Simulation summary

r2SCAN+rVV10 + harmonic transition-state theory on rescaled rev-vdW-DF2 geometries and vibrations gives out-diffusion of nitrogen at the stepped (211) surface of rhodium (9.9 nitrogen adatoms per square nanometer (7 per cell), all left on the surface but the most weakly bound, which reaches its best buried site no deeper than 2.15 Å from its best site 2.15 to 4.3 Å down) (remark: not checked against measurements; the slab may have a lower magnetic state; metastable, as a structure with another adatom moved lies lower; a whole plane shifted sideways, so it may depend on the slab's size) a log₁₀[k(200 °C)/s⁻¹] of 3.1, a log₁₀[k(300 °C)/s⁻¹] of 4.8 and a log₁₀[k(400 °C)/s⁻¹] of 6.1. r2SCAN with semicore states predicts that an O atom (bonded to 1 In and 2 Ga at 1.83 to 2.11 Å) in non-crystalline In–Ga–Zn oxide with [In]:[Ga]:[Zn] = 3:2:1 (melt-quench model no. 8, without defects) (remark: such values missed their lab check; a learned potential made the glass) has a ¹⁷O C_Q of 5.43 MHz. DD-r2SCAN gives Os(Al) in AlN (M_tot = 1 μ_B at q = 0, M_tot = 2 μ_B at q = -1) a trap level Et − Ev (0/-) of 4.32 eV and a trap depth Ec − Et (0/-) of 2.33 eV. r2SCAN+rVV10 predicts that the reaction H(g) + CH3* → CH2* + H2(g) (abstraction by a radical) at a surface C atom on otherwise H-covered diamond(110) (a neighbouring C bears H, 1.07 nm² cell) (remark: this method missed its lab check on barriers) has an activation energy from the adsorbed state of 0.13 eV, an ETS − E(separated reactants) of -0.05 eV, an Ea,rev (from adsorbed products) of 0.62 eV and an overall activation energy, largest rise from any state to a later one, with desorption included of 0.13 eV. r2SCAN+rVV10 gives a ferroelectric Pca2_1 HfO2(111) film sandwiched between Ru(0001) electrodes under short-circuit conditions (10 cation monolayers, misfit taken up by straining the hcp Ru, atomically abrupt interfaces, no domain walls, polarization referred to the cubic fluorite structure) (remark: the same calculation in HSE06 missed its lab check) an electron barrier height for polarization directed away from the interface of 2.06 eV, a Schottky barrier for electrons ΦBn (P toward the contact) of 2.36 eV, a hole barrier height for polarization directed away from the interface of 2.89 eV and a hole Schottky barrier height with polarization pointing toward the interface of 2.59 eV. r2SCAN-D4//rev-vdW-DF2 predicts that the sublimation 1/3 Al3(C6H18PSi2)3H6(s) → AlC6H20PSi2(g) (C6H18PSi2 has SMILES C[Si](C)(C)[P-][Si](C)(C)C) (molecular crystal, space group P63) (remark: the same calculation in rev-vdW-DF2 missed its lab check on differences between like compounds) has a sublimation energy excluding zero-point and thermal contributions of 180.0 kJ mol⁻¹ and a latent heat of sublimation at 298 K of 173.8 kJ mol⁻¹. optB88-vdW//rev-vdW-DF2 gives the reaction Ru(C6H6)(chd)* + O* → Ru(C6H6)* + cyclo[CH(O)CH2CH2CHCHCH]* on Ru(10-11) (chd: 1,3-cyclohexadiene) (remark: this method puts whole depositions too far uphill; an adsorbate's ring lies on the surface, and has nearly left its metal) a ΔrE for separately adsorbed species of -1.95 eV. ωB97M-V/SMD//B3LYP-D4 gives the first transition state in the aqueous cleavage of the Si-N bond of Si(SiH3)2(NH2)-NHSiH3 (a cluster model of silicon-rich nitride) by HF (3 further explicit waters, etchant at 1 mol/L, associative path; at this point: Si-F forms) a Wiberg bond index of the Si–N bond to the leaving group of 0.87, an IAO atomic charge at the Si centre of 0.96 e, an IAO-derived partial atomic charge on the N being displaced of -1.14 e and a Wiberg bond order of the Si–F bond being formed of 0.16. r2SCAN+rVV10 with HSE06 band edges predicts that Sc(Zn) in ZnTe (remark: this method missed its lab check) has a highest stable defect charge state of 1 e and a lowest stable charge state q of -1 e. HSE06 ΔSCF gives an N atom (bonded to 2 Si at 1.60 to 1.64 Å with an angle of 131°; 1.8 Å from the defect's centre; 3.7 Å into the amorphous Si3N4 from the interface at the N face (000-1) of Al0.25Ga0.75N) at an N vacancy (charge -1; 2.3 Å into the amorphous Si3N4 from the interface at the N face (000-1) of Al0.25Ga0.75N) in a stack of Al0.25Ga0.75N capped with Si3N4 on its polar surfaces (remark: atoms' shifts narrowly missed their lab check; one small model of the interface; includes a wider rearrangement of the stack; a bond of the stack has broken; a lower structure may be missing; includes this model's interface dipole) a N 1s BE shift (reference: mean line position inside defect-free Al0.25Ga0.75N) of -1.79 eV. detailed balance with unit sticking on optB88-vdW//rev-vdW-DF2 gives AlH2(CH2CHCH2) adsorbed on Al-terminated NiAl(100) (remark: the same calculation in rev-vdW-DF2 missed its lab check on binding energies; some starts fell apart, so it may be short-lived) a log10(k_des/s⁻¹) at 200 °C of -15.6, a log10(k_des/s⁻¹) at 300 °C of -9.5 and a log10(k_des/s⁻¹) at 400 °C of -5.3. r2SCAN+rVV10 gives a freestanding (111)-oriented HfO2 thin film 2 cation layers thick, cut from the ferroelectric orthorhombic Pca2_1 phase (1×2 slab, polar c axis, 1 extra O²⁻ on the as-cut positive face and as many missing from the as-cut negative face per 90 Å² cell) (remark: not checked against measurements; the film left that phase as it relaxed, and what it became depends on the search) a surface excess energy per unit area relative to the parent crystal, averaged over both sides of 1.453 J m-2, an E − E(bulk monoclinic P21/c) of 1063.5 meV per cation, a (E − E_bare)/N for N charge pairs placed on the film's surfaces of -1.682 eV and a vacuum level of the positively polarized surface relative to the negatively polarized surface of 0.03 eV. PBE0-D3(BJ)//ωB97X-D3(BJ) gives the gas-phase protolysis SiH(N(CH3)2)3 + CH3SH → Si(N(CH3)2)3(SCH3) + H2 an enthalpy of reaction at 298 K of -58.5 kJ mol⁻¹. PBE0-D3(BJ)//ωB97X-D3(BJ) predicts that the reactant complex of the gas-phase ligand exchange Ir(Me-amd)(CO)2 + Al(CH3)3 → Ir(CH3)(CO)2 + Al(Me-amd)(CH3)2 (singlet; Me-amd: N,N'-dimethylacetamidinate) (remark: not checked against measurements) has a 298 K enthalpy referenced to the isolated reactants of -84.2 kJ mol⁻¹. r2SCAN with half a core hole predicts that an O atom (neighbours Ga at 1.75 Å (which has 3 O), Zn at 1.89 Å (4 O), Zn at 1.91 Å (4 O); 3.47 Å from the defect) at an O vacancy (charge +2; the missing O was bonded to 2 Ga and 1 Zn; nearest metals Zn at 2.0 Å, Ga at 2.2 Å, Ga at 2.9 Å, Zn at 3.3 Å and Ga at 3.5 Å) in non-crystalline Ga-Zn oxide of metal composition Ga:Zn = 1:1 (1 eV smearing, energy calibration from the experimental ZnO peak position) (remark: such values missed their lab check; a learned potential made the glass) has an E_onset (O K-edge, σ = 0.25 Mb) of 531.97 eV, a center of gravity of the O K-edge absorption from 528 to 548 eV of 539.08 eV, a location of the 1st of 4 maxima in the O K-edge absorption cross-section of 534.3 eV, a hν at the 2nd of 4 O K-edge absorption maxima of 536.3 eV, a photon energy at the 3rd of 4 O K-edge absorption maxima of 539.9 eV and a location of the 4th of 4 maxima in the O K-edge absorption cross-section of 543.2 eV. rev-vdW-DF2 predicts that HCOOH adsorbed on Mo(110) precovered with 2.3 (EtCp) per nm² (1.75 nm² cell) (remark: this method missed its lab check on clean surfaces) has a chemisorption or physisorption energy (negative if bound) of -1.48 eV. LAK ΔSCF on r2SCAN geometries gives an O atom (neighbours Ga at 1.94 Å (which has 4 O), Zn at 2.00 Å (5 O), Zn at 2.03 Å (4 O), In at 2.17 Å (5 O); 2.52 Å from the defect) at an O vacancy (charge +2; the missing O was bonded to 1 In, 1 Ga and 2 Zn; nearest metals Ga at 2.2 Å, Zn at 2.2 Å, Zn at 2.3 Å, In at 2.5 Å and Zn at 2.9 Å) in non-crystalline In–Ga–Zn oxide with [In]:[Ga]:[Zn] = 1:3:6 (remark: not checked against measurements; a learned potential made the glass; without the cell's charged background, about 0.2 eV higher per unit of positive charge) a core-electron binding energy shift ΔCEBE of O 1s from the O mean in the defect-free film of 0.88 eV. LAK with a full core hole on r2SCAN geometries predicts that an O atom (neighbours Zn at 1.93 Å (which has 4 O), Zn at 1.96 Å (4 O), Zn at 2.00 Å (4 O), In at 2.15 Å (5 O)) in non-crystalline In-Zn oxide of metal composition In:Zn = 1:5 (melt-quench model no. 3, without defects, 1 eV smearing, energy calibration from the experimental ZnO peak position) (remark: such values missed their lab check; a learned potential made the glass) has an E_onset (O K-edge, σ = 0.25 Mb) of 532.00 eV, a center of gravity of the O K-edge absorption from 528 to 548 eV of 538.62 eV, a location of the 1st of 5 maxima in the O K-edge absorption cross-section of 533.7 eV, a hν at the 2nd of 5 O K-edge absorption maxima of 535.6 eV, a photon energy at the 3rd of 5 O K-edge absorption maxima of 537.5 eV and a location of the 4th of 5 maxima in the O K-edge absorption cross-section of 541.8 eV. ωB97M-V/SMD//B3LYP-D4 with no outer waters gives the aqueous conversion of [Sn(C3H3O4)(H2O)3]⁺ (distorted seesaw, singlet, ligand bound by 1 carboxyl O, protonated at carboxyl O) to [Sn(C3H3O4)(H2O)2]⁺ (seesaw, singlet, ligand bound by 2 carboxyl O, protonated at carboxyl O) (balanced by liquid water; ligand, in any protonation state: malonate) (remark: not checked against measurements) a standard Gibbs energy change at 25 °C of 5.5 kJ mol⁻¹. r2SCAN gives a Zn atom (bonded to 4 O; 3.69 Å from the defect) at an O vacancy (charge 0; the missing O was bonded to 2 In and 1 Zn; nearest metals Zn at 1.2 Å, In at 1.9 Å, In at 2.1 Å, Zn at 3.2 Å and Zn at 3.4 Å) in non-crystalline In-Zn oxide of metal composition In:Zn = 1:3 (remark: such values missed their lab check; a learned potential made the glass; the sign means little, as η is near 1) a ⁶⁷Zn NMR quadrupolar coupling parameter C_Q of -23.5 MHz and a ηQ of 0.95. ωB97M-V//ωB97X-D3(BJ) predicts that gaseous SeH(hmds) (name: (bis(trimethylsilyl)amido)hydridoselenium) has a cation energy change on optimisation from the neutral molecule's geometry of -1.28 eV. ωB97M-V//r2SCAN+rVV10 with a CCSD(T) cluster correction gives the reaction O-H* + Si2Cl6 → O-Si(SiCl3)Cl2* + HCl (first ligand exchange; SiCl3 = trichlorosilyl) on Ge(100)-(2×1) with one OH and one H per dimer, all OH on the same side of the dimer row (in-plane supercell area 1.28 nm²) (remark: r2SCAN+rVV10 missed its lab check on barriers; a barrierless path may exist; a lower path may exist) an activation energy from the adsorbed state of 0.39 eV, an ETS − E(separated reactants) of -0.49 eV, an Ea,rev (from adsorbed products) of 0.60 eV and an overall activation energy, largest rise from any state to a later one, with desorption included of 0.39 eV. r2SCAN+rVV10 gives the etch step *NiBr + *Br → NiBr2(g) (the Ni is an adatom, and takes Br from the terrace) on (111) surface of nickel carrying 4.8 Br per nm² on the terrace (0.83 nm² slab cell) (remark: not checked against measurements; another form of the site takes a further ligand with no barrier) an energy of reaction to the adsorbed products, desorption energy not included of -0.43 eV. HSE06 on r2SCAN geometries gives an K atom dissolved interstitially in amorphous HfSiO4 (q = +1, midgap Fermi level, mean over the most stable site in each supercell) (remark: not checked against measurements; a learned potential made the glass; the glass settled further in some cells) a solution energy with a gas-phase K atom as reference of -3.85 eV. ωB97M-V/SMD//B3LYP-D4 predicts that the reaction of H3PO4 with Zr(OH)3–OZr(OH)3 (model compound for ZrO2) that cleaves the Zr–O linkage in aqueous solution (3 additional explicit waters, etchant concentration 1 mol/L, via initial coordination of the entering group to the metal) (remark: this method missed its lab check; includes the metal's uptake of water; the metal may hold too few waters; forms with a further bridge, which can be much lower, were left out) has a ΔE(TS2, H transfer) relative to separated reactants of -198.7 kJ mol⁻¹ and an electronic energy of the zirconium–oxygen bond cleavage transition state (TS3) referenced to the infinitely separated reactants of -168.2 kJ mol⁻¹. r2SCAN+rVV10//rev-vdW-DF2 gives the bond-breaking step SiH3N(CH3)2* → N(CH3)2* + SiH3* on Ni/Si-terminated NiSi(111) with a pre-adsorbed iPr-dad layer of 0.6 nm⁻² (1.54 nm² cell, iPr-dad: 1,4-diisopropyl-1,4-diazabutadiene) (remark: the same calculation in rev-vdW-DF2 missed its lab check on clean surfaces' barriers; an adsorbed state may be short-lived) a transition-state energy relative to the adsorbed reactant of 0.01 eV. HSE06 predicts that near-interface C_O plus H in an a-Al2O3/a-InGaZnO4 stack (within non-crystalline InGaZnO4, 6.9 Å from interface no. 1) (remark: one site in one model; shallow levels aren't counted; the passivant doesn't stay bonded at the defect; includes a wider rearrangement of the stack; its depth differs with its charge) has a charge state stable throughout the band gap of amorphous InGaZnO4 of 7 e. r2SCAN gives Nb(Al) in alpha-Al2O3 (M_tot = 0 μ_B at q = +2, M_tot = 1 μ_B at q = +1) (remark: this method missed its lab check) a trap level Et − Ev (2+/+) of 2.93 eV and a trap depth Ec − Et (2+/+) of 4.22 eV. PBEsol predicts that adsorbed atomic C on the (111) surface of Al [Fm-3m] (unreconstructed, with the B step (close-packed, with a triangular microfacet), on the vicinal (332) surface with terraces 13.1 Å wide, one C per 8.5 Å of step, with C at the step, bonded to 1 Al of the terrace, 1 Al of the step's edge and 2 Al of the step's foot) (remark: converged only to about 0.04 eV) has a work function change relative to the clean surface of -0.02 eV. rev-vdW-DF2 gives the F in-diffusion saddle point for the mixed Al–Co termination of CoAl(110) (the most weakly bound atom of an adsorbed layer of 10.3 F atoms/nm² (7 per cell), with the others left on the surface, between its most stable site on the surface and that 2.15 to 4.3 Å deep) (remark: the saddle leads to a state with another adatom moved) a largest F-induced displacement of a host atom (all F atoms in the cell combined) of 0.52 Å and a host-lattice strain energy per cell due to all F atoms of 2.63 eV. harmonic transition-state theory on rev-vdW-DF2 gives the elementary step Al(CH3CH(CH2)CH3)3(ads) → Al(CH3CH(CH2)CH3)2(ads) + CH3CH(CH2)CH3(ads) on Cl-precovered Al3Sc(111) (mixed Al–Sc termination, 6.9 Cl nm⁻²) (slab cell with a surface area of 2.03 nm²) (remark: this method missed its lab check on clean surfaces' barriers; the layer rearranges into a higher form than its reference, and a lower one may exist; any barrier to entering the layer is left out; may be too fast, as any rise to the separated fragments isn't counted) a log10 of the reactive sticking probability at 300 °C, assuming no blocking by the layer of -6.3. rev-vdW-DF2 + harmonic transition-state theory gives inward diffusion of H at the Pd(111) surface (the most weakly bound atom of an adsorbed layer of 10.1 H atoms/nm² (6 per cell), with the others left on the surface, from its most stable site up to 2.15 Å deep to that 2.15 to 4.3 Å deep, no tunneling) (remark: not checked against measurements) a log₁₀[k(200 °C)/s⁻¹] of 9.5, a log₁₀[k(300 °C)/s⁻¹] of 10.1 and a log₁₀[k(400 °C)/s⁻¹] of 10.4.